DFT results

| Crystal | Space group | Case | Theory | Remark | Result |
|---|---|---|---|---|---|
| sodium hexafluoroindate | Fm-3m | - | PBEsol | - | lowest zone-center optical phonon frequency (negative if imaginary) -131.9 1/cm |
| Ge3P4 | P31c | - | HSE03 | - | calculated electronic band gap 0.5 eV |
| cubic perovskite caesium calcium chloride | - | - | HSE06 | - | calculated electronic band gap 7.1 eV |
| Y2MnAsO7 | Imma | - | PBE+U | - | net spin moment 0.4 μ_B/atom |
| BaSrZr2O6 (barium strontium zirconium oxide) | P4/mmm | under uniaxial strain of +0.8% in the [001] direction | PBEsol | doubtful | hole conductivity effective mass (directional harmonic mean) 1.216 m₀ |
| SrCaRu2O6 (strontium calcium ruthenium oxide) | Imm2 | under uniaxial strain of +0.75% in the [100] direction | PBEsol | - | volume per atom 12 Å^3/atom |
| intermetallic IrNi3Sn4 | R3m | - | PET-OMat-S (machine-learned potential) | without LO-TO splitting | highest optical phonon frequency at Γ 216 1/cm |
| TaNbN2 (tantalum niobium nitride) | P-6m2 | - | PET-OMat-S (machine-learned potential) | - | heat of formation -1.2 eV per atom |
| K2PdCl4 | P4/mmm | +1.2% biaxial strain in the (100) plane | PBEsol | - | me* 1.01 m₀ |
| W2ReO9 (tungsten rhenium oxide) | Cmmm | - | PBEsol | - | calculated electronic band gap 0.0 eV |
| tin(IV) oxide | P3_221 | - | MACE-MPA-0 (machine-learned potential) | - | energy relative to the rutile phase 341.0 meV/atom |
| Pb4SSeTe2 | C2/m | - | PET-OMat-S (machine-learned potential) | - | volume per atom 32 Å^3/atom |
| Ga2AsBi | P-4m2 | at 0.5 GPa | r2SCAN | - | cell parameter a 5.257 Å; unit cell dimension c 3.254 Å; D_calc 7.819 g/cm3; mean NN distance 2.720 Å; minimum first-shell distance around Bi 2.879 Å; maximum first-shell Bi–neighbour separation r_max 3.352 Å |
| In3V3N8 (indium vanadium nitride) | P-6 | - | PET-OMAD-S (machine-learned potential) | - | heat of formation -0.3 eV per atom |
| W2MoO9 (tungsten molybdenum oxide) | P4/mmm | - | LDA | - | density of states within about 0.4 eV of the Fermi energy 0.107 states/eV per atom |
| intermetallic MnFe2 | P-3m1 | (0001) plane strained biaxially by -4.5% | MEAM (force field) | without LO-TO splitting | highest optical phonon frequency at Γ 223 1/cm |